HSE06 run on an O vacancy near the interface of amorphous ZrO2 on amorphous SiO2, 2.7 Å into the amorphous SiO2 from interface 2, at a site bonded to 2 Si (remark: one site in one model; a metastable level; not converged with the cell's size; this method missed its lab check) finished: transition level above valence band of amorphous ZrO2 (+2/+1) = 3.58 eV, transition level below conduction band of amorphous ZrO2 (+2/+1) = 1.49 eV, transition level above valence band of amorphous SiO2 (+2/+1) = 4.06 eV, transition level below conduction band of amorphous SiO2 (+2/+1) = 3.41 eV, transition level above valence band of amorphous ZrO2 (+1/0) = 2.39 eV, transition level below conduction band of amorphous ZrO2 (+1/0) = 2.67 eV
TASK run on Zr on Al's site near the interface of amorphous ZrO2 on amorphous Al2O3, 1.0 Å into the amorphous Al2O3 from interface 1, at a site bonded to 5 O (remark: one site in one model; a metastable level in HSE06; the same calculation in HSE06 missed its lab check) finished: transition level above valence band of amorphous ZrO2 (+1/0) = 4.29 eV